Computed values

CaBiInBr6 (P-31c) was studied in r2SCAN+rVV10, where its EFG V_zz (Ca) equals 0.138 ×10²¹ V/m², its asymmetry parameter η of the Ca EFG tensor equals 0.00, its magnitude of e²qQ/h at the Ca site equals 0.136 MHz, its position of the highest-frequency peak in the calcium NQR spectrum equals 0.029 MHz, its EFG V_zz (Bi) equals 0.96 ×10²¹ V/m² and its asymmetry parameter η of the Bi EFG tensor equals 0.00.